Simulation summary

Crystal & Case & Theory & Remark & Result \\
\hline
reaction Mo((CH3)3CN)(NH2)* → Mo((CH3)3CNH)(NH)* on Mo/N-terminated β-Mo2N(001) & - & rev-vdW-DF2 & this method missed its lab check; the program warned about an electronic state; a much lower path may exist & activation barrier from the adsorbed reactant 2.64 eV \\
InGaZnO$_4$ (amorphous, quench rate = 270 K/ps) & O atom (bonded to 3 In at 2.06 to 2.17 Å), defect-free, quenched sample 5 & HSE06 on r²SCAN geometries & such values missed their lab check; a learned potential made the glass & quadrupole coupling C_Q of ¹⁷O 6.46 MHz \\
alpha-aluminium oxide & ($\mathrm{Zr_{Al}}$–$\mathrm{H_{i}}$) defect complex, charge -2, C3 symmetry, local vibrational mode: the highest of 2, an asymmetric Al-H-Zr stretch & r2SCAN & rough, as the stretch pulls hard on its neighbours & harmonic wavenumber 2414 cm-1; harmonic wavenumber (D in place of the defect's H) 1717 cm-1 \\
amorphous In-Ga oxide (In:Ga = 1:2) & Ga atom (neighbours O at 1.82, 1.94 and 1.98 Å; nearest metal Ga at 2.89 Å; 1.78 Å from the defect) with the most spin in its sphere at an O vacancy (charge +1; the missing O was bonded to 3 Ga; nearest metals Ga at 1.8 Å, Ga at 2.3 Å, Ga at 2.7 Å, Ga at 2.9 Å and Ga at 3.0 Å) & HSE06 on r²SCAN geometries & a learned potential made the glass; it may ionize in a larger cell; this form is never the stable one in HSE06 & net s spin on the atom (in its PAW sphere) 0.170 electrons; net p spin on the atom (in its PAW sphere) 0.112 electrons; net d spin on the atom (in its PAW sphere) 0.005 electrons \\
gas-phase dissociation Fe(CO)3(SMe2) → Fe(CO)2(SMe2) + CO & - & ωB97M-V//ωB97X-D3(BJ) & not checked against measurements; a ground state's spin is unsure & bond dissociation energy at 0 K 1.38 eV \\
a-In-Zn-O (cation ratio In:Zn = 1:1) & O atom (bonded to 3 In and 1 Zn at 2.11 to 2.27 Å), defect-free, quenched sample 3 & r²SCAN with semicore states & such values missed their lab check; a learned potential made the glass & quadrupole coupling C_Q of ¹⁷O -2.77 MHz \\
Ge_Ru in Ru(0001) (site depth 2.1 Å) & - & rev-vdW-DF2 & - & height of Ge above the clean surface's top atoms -2.08 Å; displacement of Ge from the lattice site 0.02 Å; distance from Ge to the nearest Ru 2.60 Å; Bader charge of Ge 0.33 e; largest displacement of a host atom 0.05 Å \\
non-crystalline In–Ga–Zn oxide with [In]:[Ga]:[Zn] = 1:2:1 & In atom (neighbours O at 2.13, 2.14, 2.18, 2.21, 2.21 and 2.46 Å; nearest metal Zn at 3.22 Å; 2.63 Å from the defect) at interstitial H (charge +1; as a hydroxyl; nearest metals Zn at 2.4 Å, In at 2.6 Å, In at 2.6 Å, Ga at 2.9 Å and Ga at 3.0 Å) & LAK ΔSCF on r²SCAN geometries & not checked against measurements; a learned potential made the glass; without the cell's charged background, about 0.2 eV higher per unit of positive charge & core-level In 3d binding-energy shift (relative to its element's mean in the defect-free film) 0.36 eV \\
Si$_{27}$C$_{18}$O$_{45}$H$_{54}$ supercell representing low-k OSG (SiCOH) with 2 terminal methyls per 3 Si & reaction Si-O + HCl → Si-Cl + H-O of one molecule with one Si-O bond, at one 1.65 Å bond picked for a low transition state, with the attacked Si bonded to 3 O and 1 C, and the leaving O to 2 Si at an angle of 127° to the bond & PBE0-D3(BJ) on r²SCAN+rVV10 geometries & the same calculation in r2SCAN+rVV10 missed its lab check on reaction energies; the glass is a bond-switching model & reaction energy (from the free gas and the empty glass, negative if favourable) 0.02 eV \\
tetragonal rutile stannic oxide & $\mathrm{Hf_{Sn}}$, charge 0, atom: O with 2 Sn at 2.05 to 2.07 Å and 1 Hf at 2.08 Å, 2.1 Å from the defect & HSE06 ΔSCF on r²SCAN geometries & such values missed their lab check & core-level O 1s binding-energy shift (relative to the perfect crystal) -0.14 eV \\
CoSi$_2$(111) (bare, Si-Co-Si termination) & surface Si atom (bonded to 2 Co and Si, and to O of the adsorbate; 0.1 Å above the adsorbate-free surface's top heavy atom) beside adsorbed atomic O, coverage 0.91 per nm² & r²SCAN on r²SCAN+rVV10 geometries & a bond of the surface opens & Bader charge of Si (ground state) 1.15 e; Bader charge of Si (with the core hole, counting its charge) 0.47 e \\
methyl-functionalized amorphous SiO$_2$ (model of SiOCH) with 2.8 Si-CH$_3$/nm² and 1.4 OH/nm² & reaction O-H* + Ru(tmm)(CO)3 → O-Ru(CO)3(tmm·H)* (Ru(tmm)(CO)3 = tricarbonyl(trimethylenemethane)ruthenium) at a full inhibitor layer of butylphosphonic acid (bound by BuPO3H2 + OH* → PC4H10O3* + H2O; 0.7 per nm²), 1.45 nm² cell, gas at 10 Pa & transition-state theory on ωB97M-V//r²SCAN+rVV10 & not checked against measurements; one patch of a glass that a learned potential made; the slab may have a lower form; with estimated vibrations & Arrhenius activation energy of the reaction from the adsorbed state (250 °C) 1.71 eV; log10 of the rate constant of the reaction from the adsorbed state in s⁻¹ (250 °C) -3.4; log10 of the reverse rate constant in s⁻¹ (250 °C) 1.1; log10 of the forward rate per site in s⁻¹, ignoring the reverse reaction (250 °C) -11.6 \\
bare Cu(111) surface & reaction RuO4 → RuO3* + O* at a full inhibitor layer of 3-hexyne (bound by hexyne → C6H9* + ½ H2; 2.7 per nm²), 1.48 nm² cell, gas at 10 Pa & transition-state theory on r²SCAN+rVV10 & not checked against measurements; the inhibitors move aside, over an unknown barrier; the product can fall back, so it assumes a further step that takes 1 s; with estimated vibrations & log10 of the net rate per site in s⁻¹, ignoring competing reactions (150 °C) -3.4; log10 of the net rate per site in s⁻¹, ignoring competing reactions (250 °C) -2.6; log10 of the net rate per site in s⁻¹, ignoring competing reactions (350 °C) -2.1 \\
bare (100) face of Si with tilted dimers in p(2×2) periodicity & one impact of a neutral 15 eV Ar atom, incident along the normal, on a line that passes 1.79 Å from Si at the top and 0.84 Å from Si 1.4 Å below the top, slab at 0 K & r2SCAN & not checked against measurements; one trajectory, not a mean; too near zero to tell its sign & lasting energy change (of the relaxed slab and whatever left it, at rest, over the untouched slab and the free projectile) 0.01 eV \\
CH$_2$OH adsorbed on the Rh (211) facet & - & rev-vdW-DF2 & - & net Bader charge on the adsorbate -0.05 e; work function change on adsorption (one adsorbate per 1.07 nm²) -0.28 eV; highest harmonic wavenumber of the adsorbate 3388 cm-1 \\
non-crystalline In–Ga–Zn oxide with [In]:[Ga]:[Zn] = 3:1:2 & Zn atom (bonded to 4 O; 3.45 Å from the defect) at an O vacancy (charge +2; the missing O was bonded to 2 In and 2 Zn; nearest metals Zn at 2.1 Å, In at 2.4 Å, In at 2.5 Å, Zn at 2.5 Å and In at 3.2 Å) & HSE06 on r²SCAN geometries & such values missed their lab check; a learned potential made the glass & quadrupole coupling C_Q of ⁶⁷Zn 23.0 MHz \\